LiBa2TiO6 in Fm-3m, on the lattice of LiBa2RuO6 / r2SCAN+rVV10 (remark: doubtful: a missing or small moment may come from starting with too little spin, or none) / magnetic moment: 0.00 μB per atom